DFT results

Q: What does LAK on r2SCAN geometries give for a Zn atom (bonded to 4 O and 1 H; to 4 O without the defect; 2.12 Å from the defect) at interstitial H (charge -1; as H on metal; nearest metals In at 1.8 Å, Zn at 1.9 Å, Zn at 2.1 Å, Zn at 2.3 Å and In at 3.2 Å) in amorphous InGaZnO4 (cooled at 3 K/ps) (remark: such values missed their lab check; a learned potential made the glass; usually not the lowest form at this charge; includes a lasting rearrangement of the glass)?
A: The QCC C_Q for Zn-67 is 21.4 MHz.

Task: estimate the DFT (r2SCAN) result for a Zn atom (bonded to 5 O; 2.40 Å from the defect) at interstitial H (charge +1; as a hydroxyl; nearest metals Zn at 2.2 Å, Zn at 2.4 Å, Zn at 2.4 Å, Ga at 2.6 Å and Zn at 2.8 Å) in amorphous In-Ga-Zn oxide (In:Ga:Zn = 1:3:6) (remark: such values missed their lab check; a learned potential made the glass; includes a lasting rearrangement of the glass).
Answer: QCC C_Q for Zn-67 21.9 MHz and quadrupolar asymmetry 0.25